Formula	Symmetry	System	Theory	Result
MgB2Se4	I-4	-	HSEsol	formation energy from the elements -0.5 eV/atom
Ti$_7$Al$_{13}$	Pmmm	-	DFT-r2SCAN	max. atomic moment 0.69 μ_B; saturation magnetization 0.00 T; absolute spin polarisation at the Fermi level 0.00 %; energy by which FM order is favored over the best competing order -20 meV per magnetic atom
TaNbReIn	P4/nmm	-	DFT-r2SCAN	density 12.82 g/cm3; energy relative to competing phases 146 meV/atom; cohesive energy E$_c$ 6.25 eV/atom; Fermi-level density of states 0.64 per eV per atom
Cd$_9$In$_{14}$GeS$_{32}$(01$\bar{1}$2) surface	R3m	-	DFT-r2SCAN	γ$_{surf}$ 0.5 J/m^2
Ba$_2$V$_2$Te$_2$O$_{11}$	P2$_1$/m	-	DFT-r2SCAN	calculated E$_g$ 3.5 eV
Mg$_{13}$Cd$_7$Zn$_{14}$SnSe$_{35}$(10$\bar{2}$) surface	P1	-	DFT-r2SCAN	γ$_{surf}$ 0.5 J/m^2
Ni2InSn2Sb	R-3m	-	DFT-PBEsol	formation energy from the elements -0.2 eV/atom
β-brass (CuZn)	Pm-3m	(111) surface	DFT-r2SCAN	γ$_{surf}$ 1.5 J/m^2